interstitial H atom near the interface of Al₀.₅Ga₀.₅N strained in-plane to GaN(0001), 6.3 Å into the Al0.5Ga0.5N from interface 1, the Ga face, (0001), of GaN against Al0.5Ga0.5N, bonded to 1 Ga + 1 N at charge +1, bonded to 1 Al + 2 Ga at charge -1, Fermi level at the VBM of GaN, against H2 molecules / DFT-r2SCAN (remark: one site in one model; its depth differs with its charge; not checked against measurements) / formation energy, charge state +1 -0.19 eV / formation energy, charge state -1 4.37 eV
sinoite (Si₂N₂O), defect pair of a N-on-O antisite defect and an O-on-N antisite defect, charge -1, spin 1/2, about C1 symmetry, nucleus: O with 2 Si at 1.62 to 1.67 Å, part of the defect, 2.87 Å from the atom with the most spin / PBEsol on HSE06 geometries (remark: this charge is never the stable one) / isotropic hyperfine parameter a for ¹⁷O 0.06 MHz / axial component of the ¹⁷O hyperfine tensor, (A∥ − A_iso)/2 -0.15 MHz / eQV_zz/h at the ¹⁷O nucleus -4.75 MHz / spin-up minus spin-down electron count in the atom's Voronoi cell 0.000 electrons
α-quartz SiO₂(0001) slab with geminal silanols at 9.7 per nm², band of the Si-O stretch of OH bonded to Si (mixed with the antisymmetric Si-O stretch of OH bonded to Si; the higher in wavenumber of 2 such; 3 modes per cell) at the reacting site after the step O-H* + HfCl4 → O-HfCl3* + HCl, 1.4 nm² cell / r²SCAN+rVV10 (remark: not checked against measurements; the product may have lower forms) / per-cell infrared absorption intensity for light polarized normal to the surface 52 km/mol
Zr₂Si (space group I4/mcm), randomly distributed Zr vacancies, 6.2 per 100 lattice sites, or 9% of the Zr sites, begun with parallel moments, atoms at rest, averaged over directions, two spin channels in parallel / LDA + Kubo-Greenwood on PBEsol geometries (remark: spin mixing could raise it; from only one cell; not fully relaxed; relaxed without spin) / residual (zero-temperature) resistivity 133 uOhm cm / ratio of residual resistivity ρ_0 to defect content 21 μΩ cm per % of sites
one O2 molecule on free-standing graphene with a divacancy, dissociated and chemisorbed / r²SCAN+rVV10 (remark: bonds of the sheet break open; one such state, which may not be the lowest) / magnetic moment from the integrated net spin density 0.00 μ_B
reaction Zr(MeCp)* + H* → Zr* + MeCpH* on Si-terminated ZrSi2(021) (axes c < a < b), MeCpH: 1-methylcyclopentadiene / optB88-vdW//rev-vdW-DF2 (remark: the same calculation in rev-vdW-DF2 missed its lab check; the path's real top is probably higher; only an estimate, as no saddle converged) / transition-state energy relative to the separately adsorbed reactants 3.00 eV
F-bearing amorphous Al₂O₃, rearranged, one impact of a neutral 50 eV Ar atom, incident along the normal, on a line that passes 0.41 Å from Al 1.6 Å below the top and 1.94 Å from O 0.8 Å below the top, slab at 0 K, depths below the host's highest atom, negative above it / r²SCAN molecular dynamics (remark: one trajectory, not a mean; a learned potential made the glass) / distance from the projectile to the nearest atom at 32.6 fs 2.29 Å / distance from the projectile to the nearest atom at 50.4 fs 2.73 Å / distance from the projectile to the nearest atom at 151 fs 2.49 Å / distance from the projectile to the nearest atom at 210 fs 3.10 Å / distance from the projectile to the nearest atom at 261.6 fs 3.60 Å / distance from the projectile to the nearest atom at 314.4 fs 3.55 Å
ordered Mg₀.₁₂₅Zn₀.₈₇₅Se (space group F4̄3m), C dopant on a Se site, an ordered alloy, on the 16e site with 3 Zn + 1 Mg neighbours at a mean 2.47 Å / DD-RSH-CAM / shortest C–Se bond length, q = +2 1.84 Å / C off-site displacement, q = +2 1.33 Å / shortest C–Se bond length, q = +1 1.97 Å / C off-site displacement, q = +1 1.24 Å / shortest C–Zn bond length, q = 0 2.07 Å / C off-site displacement, q = 0 0.15 Å
clean GaAs(110) surface, Ti atom (bonded to 4 Cl, and to As of the surface) of intact adsorbed TiCl4, coverage 0.74 per nm² / PBEsol ΔSCF on r²SCAN+rVV10 geometries (remark: its lab check passed, but had no case like this; its calibration, in a metal, may not carry over; less sure, as electrons probably drifted into a level that the hole pulls down; less sure for a transition metal in a compound) / Ti 2p3/2 core-level binding energy (CLBE, from the surface's pre-adsorption vacuum level, aligned to one measured peak) 460.81 eV
a-InGaZnO (In:Ga:Zn = 1:3:2), O atom (bonded to 2 Ga and 2 Zn; 3.01 Å from the defect) at an O vacancy (charge 0; the missing O was bonded to 2 Ga and 1 Zn; nearest metals Ga at 1.5 Å, Ga at 1.6 Å, Zn at 1.9 Å, Ga at 3.5 Å and Zn at 3.5 Å) / DFT-r2SCAN (remark: not checked against measurements; a learned potential made the glass; with the core hole its sign may differ) / initial-state O 1s core-level binding energy shift relative to the O average in the defect-free film 0.83 eV / defect-induced initial-state shift in the O 1s binding energy of the same atom 0.20 eV
an extra Ag atom in amorphous HfO2, charge 0, mean over cells / r²SCAN+rVV10 on r²SCAN geometries (remark: not checked against measurements; a learned potential made the glass; a lower path may be missing; charge or spin leaves the guest in some cells; may be too low, as a lower state was found) / E_m for migration 10 Å away from the lowest-energy site 2.79 eV
w-AlN, defect pair of a B dopant on an Al site and a N-site vacancy, charge 0, spin 1/2, about Cs symmetry, nucleus: Al with 3 N at 1.90 to 1.92 Å, 3.34 Å from the atom with the most spin, mean of 2 alike / r²SCAN on HSE06 geometries / aluminum-27 nuclear quadrupole coupling eQV_zz/h 5.37 MHz / spin-up minus spin-down electron count in the atom's Voronoi cell 0.046 electrons
gaseous Ge(OEt)2, name: diethoxogermanium / G0W0@ωB97X-D3(BJ)//ωB97X-D3(BJ) / ionization energy of occupied level 1, counted from the highest, degenerate levels grouped 9.7 eV / ionization energy of occupied level 2, counted from the highest, degenerate levels grouped 10.2 eV / ionization energy of occupied level 3, counted from the highest, degenerate levels grouped 10.9 eV / ionization energy of occupied level 4, counted from the highest, degenerate levels grouped 12.2 eV / ionization energy of occupied level 5, counted from the highest, degenerate levels grouped 13.2 eV / ionization energy of occupied level 6, counted from the highest, degenerate levels grouped 13.5 eV
Al(111) (clean), band of the Al-Cl stretch of Cl bonded to Al and Mo (mixed with the antisymmetric Mo-Cl stretch of Cl bonded to Al and Mo; Al-Mo stretch of Mo bonded to four Al and four Cl; 3 modes per cell) at the reacting site before the step MoCl4* → MoCl3* + Cl* (earlier: MoCl5 dissociates at its bond to Cl), 1.1 nm² cell / rev-vdW-DF2 / mean internuclear distance r of the bonds taking part in the stretch 2.348 Å
zircon-type HfSiO₄, Cu dopant on a Hf site, charge -2, spin 1/2, about C2v symmetry, nucleus: Cu with 4 O at 2.06 to 2.11 Å, part of the defect and with the most spin / DFT-HSE06 (remark: not checked against measurements) / copper-63 quadrupolar coupling constant 138 MHz / quadrupolar asymmetry parameter η_Q 0.49
β-Si3N4(10-10) with 4.5 NH2 and 4.5 NH per nm², surface Si atom (bonded to 3 N, and to S of the adsorbate; 1.7 Å below the adsorbate-free surface's top heavy atom) beside the adsorbed product of the step NH2* + H2S → SH* + NH3, coverage 0.76 per nm² / r²SCAN ΔSCF on r²SCAN+rVV10 geometries (remark: its lab check passed, but had no case like this; the product may have lower forms) / Si 2p3/2 core-level binding energy (CLBE, from the surface's pre-adsorption vacuum level, aligned to one measured peak) 105.79 eV / ΔE_B(Si 2p3/2) relative to the substrate line 0.22 eV / initial-state contribution to the Si 2p3/2 core-level shift relative to the substrate peak 0.35 eV / final-state component of the Si 2p3/2 CLS (referenced to the substrate line) -0.13 eV
SiH3OCH3 adsorbed on Si-terminated HfSi(210) (axes b < c < a) / rev-vdW-DF2 (remark: this method missed its lab check) / adsorption energy E_ads (negative = bound) -1.67 eV / formation energy ΔE_f with respect to gaseous CH₄, H₂O, SiH₄ and H₂ -1.19 eV
interstitial H atom near the interface of In₀.₅Ga₀.₅As strained in-plane to InP(001), 1.1 Å into the InP from interface 1, bonded to 1 P at charge +1, bonded to 2 In at charge -1 / DFT-r2SCAN (remark: one site in one model; one charge is only metastable; the same calculation in HSE06 missed its lab check) / trap energy E_T − E_V for the 0/-1 transition, with respect to the In₀.₅Ga₀.₅As valence band 0.28 eV
Ni substituted at Al sites of the NiAl(110)/wurtzite AlN(0001̄) coincidence interface, N-terminated on the AlN side, most stable site, one antisite atom per 0.93 nm², matched at 8:11 surface cells, rotated by 12.4°, AlN strained by 3.7% and -2.7% / DFT-r2SCAN (remark: an idealized interface, with no sites tried inside the AlN) / nearest-neighbor Ni-Al distance from the antisite atom 2.30 Å / d_min(Ni-Ni) from the antisite atom 2.35 Å / Bader atomic charge, Ni antisite atom -0.71 e / Ni antisite Hirshfeld magnetic moment 0.00 μ_B / Voronoi cell volume of the Ni antisite atom 12.6 Å³
amorphous ternary oxide containing indium and gallium in a mole ratio of 3 to 1, O atom (bonded to 4 In; to 3 In without the defect; 3.30 Å from the defect) at an O vacancy (charge +2; the missing O was bonded to 2 In and 1 Ga; nearest metals Ga at 2.0 Å, In at 2.5 Å, In at 3.0 Å, In at 3.2 Å and Ga at 3.4 Å) / DFT-r2SCAN (remark: such values missed their lab check; a learned potential made the glass; includes a lasting rearrangement of the glass) / ¹⁷O quadrupolar coupling constant C_Q 3.05 MHz / η_Q 0.38
monoclinic Ga₂O₃, Sr dopant on a Ga site, octahedral Ga site, charge -1, no free-carrier scattering, 1e20 defects/cm³ / PBEsol (partly with r²SCAN force constants) + T-matrix and Boltzmann transport (remark: the same calculation in r2SCAN missed its lab check on dopants that give free carriers) / average phonon-defect scattering rate at 1.5 THz due to the mass difference only 0.036 ns⁻¹ / average phonon-defect scattering rate at 2 THz due to the mass difference only 0.15 ns⁻¹ / average phonon-defect scattering rate at 3 THz due to the mass difference only 1.0 ns⁻¹ / average phonon-defect scattering rate at 4 THz due to the mass difference only 4.9 ns⁻¹ / average phonon-defect scattering rate at 6 THz due to the mass difference only 2.9 ns⁻¹
adsorbed BH₂ on Me-amd-precovered (2.5 nm⁻²) Ir(111), 1.61 nm² cell, Me-amd: N,N'-dimethylacetamidinate / rev-vdW-DF2 / net Bader charge of the adsorbate 0.05 e / adsorbate-induced work function change -0.02 eV / highest harmonic wavenumber of the adsorbate 1810 cm^-1
amorphous In-Ga-Zn oxide (In:Ga:Zn = 3:1:1), O atom (of those within 4 Å) whose 1s level changes most at an O vacancy (charge 0) / r²SCAN with half a core hole (remark: such values missed their lab check; a learned potential made the glass; some sites may ionize in a larger cell; some sites aren't minima in HSE06; some sites include a lasting rearrangement of the glass) / O K-edge XAS centroid shift std. dev. (1σ, 31 sites) 0.23 eV / shift in the centre of gravity of the O K-edge absorption with respect to the same atom in the absence of the defect, mean across the 3 sites with 2 In and 1 Ga bonded neighbours -0.04 eV / ΔE_centroid(O K-edge), defect minus pristine at the same atom, mean of 3 sites bonded to 2 In, 1 Ga and 1 Zn -0.23 eV / centroid shift of the O K-edge X-ray absorption, same atom with versus without the defect, mean over 6 sites bonded to 3 In -0.24 eV / shift in the centre of gravity of the O K-edge absorption with respect to the same atom in the absence of the defect, mean across the 4 sites with 3 In and 1 Ga bonded neighbours -0.36 eV / ΔE_centroid(O K-edge), defect minus pristine at the same atom, mean of 3 sites bonded to 1 In, 1 Ga and 2 Zn -0.10 eV
the transition state of the gas-phase protolysis MoF5 + HCOOH → Mo(HCOO)F4 + HF, doublet path / ωB97X-D3(BJ) / magnitude of ν_imag 84 cm^-1 / net Hirshfeld charge on the first reactant moiety 0.03 e / total spin population on the atoms of the first reactant 0.96